Simulation summary

[DFT-PBEsol] thiogallate-type cadmium thioaluminate, neutral Cd vacancy (V_Cd), simulation box of 35 atoms: total spin moment ms of the cell = 2 μB, largest on-site spin moment = 0.229 μB